Computed values

## Sc2IrNi2Pt [C2/m, monoclinic]
hybrid DFT (HSE06) results
remark: doubtful: the cell and its end members may not have kept one structure
mixing enthalpy with respect to R-3m Sc2IrNi3 and R-3m Sc2IrPt3: -64.78 meV per atom